{"formula": "BaGeTeO6", "sg": "P312", "xc": "DD-r²SCANH with spin-orbit coupling", "theoretical energy band gap [eV]": 6.8}
{"formula": "Ca3Mg2Zn9", "sg": "Immm", "xc": "DFT (r2SCAN)", "bulk elastic modulus [GPa]": 56}
{"formula": "AcTaO4", "sg": "Cmc21", "xc": "DFT (r2SCAN)", "lattice contribution to the thermal conductivity along a at 300 K (Boltzmann transport, r2SCAN functional) [W m⁻¹ K⁻¹]": 5.31, "κ_L along b at 300 K (r2SCAN, phonon BTE) [W m⁻¹ K⁻¹]": 1.42, "κ_L,c(300 K) from DFT (r2SCAN) + phonon BTE [W m⁻¹ K⁻¹]": 2.55, "phonon mean-free-path at a normalised accumulated thermal conductivity of 0.5 at 300 K (Peierls–Boltzmann equation, r²SCAN) [nm]": 6.7, "direction-averaged phonon thermal conductivity of the isotopically pure crystal at 300 K from the Boltzmann transport equation with r2SCAN [W m⁻¹ K⁻¹]": 3.09, "four-phonon contribution to the total scattering rate of heat-carrying phonons at 300 K (BTE, r2SCAN) [%]": 10.2}
{"formula": "Mg2ZnO3", "sg": "P-3m1", "xc": "G0W0 from r²SCAN (with r²SCAN's spin-orbit coupling added)", "theoretical minimum direct band gap (G0W0+SOC) [eV]": 6.05}
{"formula": "BaSrZn", "sg": "P4/nmm", "xc": "r²SCAN+rVV10", "theoretical energy band gap [eV]": 0.0}
{"formula": "(011)-oriented Nb8Ru surface", "sg": "Fmmm", "xc": "r²SCAN+rVV10", "surface energy γ [J m⁻²]": 2.9}
{"formula": "MnAs2O6", "sg": "P-31m", "xc": "DFT (r2SCAN)", "bulk elastic modulus [GPa]": 155}
{"formula": "Hf4Os5Al", "sg": "P4/mmm", "xc": "DFT (r2SCAN)", "net magnetization [μB per atom]": 0.0}
{"formula": "Li4Mn3O8", "sg": "C2/m", "case": "temperature: 300", "xc": "Boltzmann equation in r²SCAN+U", "mean phonon Γ/ω at 300 K (r2SCAN+U BTE) [%]": 3.68, "wave-like tunneling fraction of the lattice thermal conductivity at 300 K from the Boltzmann transport equation with r2SCAN+U [%]": 11.68}
{"formula": "NiTi2(PO4)3", "sg": "R-3c", "xc": "r²SCAN+U", "formation energy per atom [eV atom⁻¹]": -2.6}
{"formula": "NbCuGa", "sg": "Amm2", "xc": "DFT (r2SCAN)", "average volume per atom [Å³ per atom]": 14}
{"formula": "AuSeO3", "sg": "P-1", "xc": "r²SCAN with independent particles and HSE06's gap", "spread in the absorption edge across light polarizations [eV]": 0.14, "high-frequency dielectric constant ε_∞ in the independent-particle approximation": 4.56, "photovoltaic efficiency limit for an absorber thickness of 500 nm [%]": 6.5, "α(589 nm) [per μm]": 0.00}
{"formula": "Bi4SeS2", "sg": "R-3m", "xc": "DFT (LDA)", "theoretical energy band gap [eV]": 0.0}
{"formula": "Mg3MnTe4", "sg": "P-43m", "case": "temperature: 300, grain: 50", "xc": "DFT (r2SCAN)", "remark": "without scattering by spins", "phonon thermal conductivity κ_ph in the direction where it is highest, from the Boltzmann equation with r2SCAN at 300 K [W m⁻¹ K⁻¹]": 12.49, "direction-averaged phonon thermal conductivity of the isotopically pure crystal at 300 K from the Boltzmann transport equation with r2SCAN [W m⁻¹ K⁻¹]": 12.89, "lattice contribution to the thermal conductivity along a at 300 K (Boltzmann transport, r2SCAN functional) [W m⁻¹ K⁻¹]": 12.49, "κ_L along b at 300 K (r2SCAN, phonon BTE) [W m⁻¹ K⁻¹]": 12.49, "κ_L,c(300 K) from DFT (r2SCAN) + phonon BTE [W m⁻¹ K⁻¹]": 12.49}
{"formula": "Mg4Pt2Ag", "sg": "R-3m", "xc": "DFT (r2SCAN)", "formation energy per atom [eV atom⁻¹]": -0.6}
{"formula": "La3CuSiSe7", "sg": "P63", "xc": "r²SCAN+rVV10", "formation energy per atom [eV atom⁻¹]": -1.7}
{"formula": "La3Zn3Ge2SbO14", "sg": "P321", "case": "(11-21) surface", "xc": "DFT (r2SCAN)", "surface energy γ [J m⁻²]": 1.0}
{"formula": "YVO4 (yttrium vanadate)", "sg": "I41/amd", "case": "temperature: 300, mass of: Y, mass: 45.0", "xc": "Boltzmann equation in PET-MAD, on a structure that the potential relaxed and DFT didn't, with Y's mass set to 45", "direction-averaged lattice thermal conductivity κ_lat at 300 K from the phonon BTE with a machine learning potential and one element's atomic mass altered [W m⁻¹ K⁻¹]": 10.92, "largest eigenvalue of the κ_l tensor at 300 K (Peierls–Boltzmann equation, machine-learned force field, mass of one species rescaled) [W m⁻¹ K⁻¹]": 15.17, "phonon thermal conductivity κ_ph in the lowest-κ direction at 300 K, from the Boltzmann equation with an ML potential and a modified mass for one element [W m⁻¹ K⁻¹]": 8.79, "lattice thermal conductivity anisotropy ratio κ_max/κ_min at 300 K (BTE, machine-learned potential, one element's mass changed)": 1.73, "average κ_L at 300 K without isotope scattering (MLIP, BTE, one element's mass altered) [W m⁻¹ K⁻¹]": 10.94, "mean relative phonon linewidth at 300 K (BTE, machine-learning potential, one element's mass changed) [%]": 1.67}
{"formula": "Mn2Fe3Ge", "sg": "I41/amd", "xc": "DFT (r2SCAN)", "average volume per atom [Å³ per atom]": 13}
{"formula": "Cd5Te4Se", "sg": "P3m1", "xc": "DFT (r2SCAN)", "electronic part of the relative permittivity at the r²SCAN level": 7.20}
{"formula": "Ag2Ga2SeS3", "sg": "C2", "xc": "G0W0 from r²SCAN (with r²SCAN's spin-orbit coupling added)", "theoretical minimum direct band gap (G0W0+SOC) [eV]": 2.10, "theoretical G0W0+SOC direct–fundamental gap difference [eV]": 0.00}
{"formula": "hexagonal yttrium(III) oxide", "sg": "P-3m1", "case": "temperature: 300", "xc": "hybrid DFT (HSE06)", "largest principal value of the lattice thermal conductivity tensor at 300 K (HSE06, phonon BTE) [W m⁻¹ K⁻¹]": 5.10, "direction-averaged LTC in the isotopically pure limit at 300 K (phonon BTE at the HSE06 level) [W m⁻¹ K⁻¹]": 5.08, "τ_4ph⁻¹/τ_tot⁻¹ for heat-carrying phonons at T = 300 K (HSE06, Boltzmann equation) [%]": 14.9, "phonon mean-free-path at a normalised accumulated thermal conductivity of 0.5 at 300 K (Peierls–Boltzmann equation, HSE06) [nm]": 8.7, "lattice thermal conductivity along the a axis at 300 K from the Boltzmann transport equation with HSE06 [W m⁻¹ K⁻¹]": 5.10, "lattice contribution to the thermal conductivity along b at 300 K (Boltzmann transport, HSE06 hybrid functional) [W m⁻¹ K⁻¹]": 5.10, "lab value": "Y2O3 (Ia-3): thermal conductivity = 13.5 W/(m K) (approximate value)"}
{"formula": "SrPd2Ga2", "sg": "P4/nmm", "xc": "r²SCAN with the coupling to phonons", "Sommerfeld constant from r2SCAN with any spin-orbit coupling correction included [mJ/(mol K²)]": 9.62}
{"formula": "BaRh6Si4", "sg": "P-6m2", "xc": "DFT (r2SCAN)", "theoretical energy band gap [eV]": 0.0}
{"formula": "Sr2CdAs2", "sg": "Cmc21", "xc": "evGW0 from r²SCAN", "minimum vertical QP gap in eigenvalue-only self-consistent GW with fixed W (evGW0) [eV]": 1.42}
{"formula": "In3Sb5O12", "sg": "I-43m", "xc": "evGW0", "theoretical energy band gap [eV]": 4.2}
{"formula": "Ta2Nb5W5", "sg": "C2/m", "xc": "r²SCAN, from the optical spectrum", "plasma frequency ω_p of the free electrons [eV]": 6.36}
{"formula": "413 MAX phase AlTi4N3", "xc": "DFT (r2SCAN)", "product λ⟨ω²⟩ of EPC constant and mean square phonon frequency [meV²]": 240, "logarithmic average phonon frequency ω_log in r2SCAN, including any spin-orbit correction [meV]": 36.3}
{"formula": "Bi3InSe6", "sg": "R3m", "xc": "r²SCAN with spin-orbit coupling", "CBM spin splitting (r2SCAN) [meV]": 147, "r2SCAN k-linear spin-splitting coefficient at the CBM [eV Å]": 2.36, "Rashba contribution to the spin texture at the conduction band edge (r2SCAN) [%]": 100, "r²SCAN single-axis weight of the spin polarisation at the bottom of the conduction band [%]": 50, "overall single-axis fraction of the CBM spin texture (r2SCAN) [%]": 50, "valley splitting Δ_v of the valence band edge at the r²SCAN level [meV]": 0.000}
{"formula": "Ag2GeSeS2", "sg": "Cmc21", "xc": "hybrid DFT (HSE06)", "theoretical minimum direct band gap [eV]": 1.46}
{"formula": "LiTi(HAsO4)(AsO4)", "sg": "Pc", "xc": "r²SCAN+U", "net magnetization [μB per atom]": 0.0}
{"formula": "La3Pd2Al9", "sg": "Immm", "xc": "DFT (r2SCAN)", "shear modulus G [GPa]": 52, "tensile modulus [GPa]": 128}